Crystal & Space group & Case & Functional & Result & experiment \\
\hline
zinc-blende cadmium(II) sulfide & - & -1% isotropic strain within the (111) plane & r2SCAN & theoretical energy gap 1.55 eV & unstrained CdS (cubic, F-43m): band gap = 2.5 eV (direct) \\
cristobalite-type boron arsenate & - & +1.5% isotropic strain within the (001) plane & r2SCAN & strain energy 0.720 meV per atom; direction-averaged in-plane stress σ$_{ip}$ (positive for tension) 1.056 GPa & - \\
CuAu-I Ga$_{0.5}$Al$_{0.5}$As & - & -1.2% isotropic strain within the (110) plane & PET-MAD-S 1.6 (machine-learned potential) & mean phonon thermal conductivity κ$_{ph}$ at a temperature of 300 K 42.27 W/mK; lattice thermal conductivity perpendicular to the c axis at room temperature 44.00 W/mK; c-axis κ$_{lat}$ at room temperature 38.82 W/mK; average lattice thermal conductivity of the isotopically pure crystal at room temperature 43.03 W/mK & unstrained Ga0.5Al0.5As (alloy, F-43m): thermal conductivity = 11 W/(m K) (alloy) \\
fluorite-type PtGa2 & Fm-3m & - & r2SCAN & mean density of states in a window of roughly ±0.2 eV centred on E$_F$ 0.355 states/eV per atom; average Fermi velocity 11.34 10⁵ m/s; free-carrier plasma energy averaged over all directions 8.461 eV; (ρλ)_avg over directions 8.149 10⁻¹⁶ Ω m² & - \\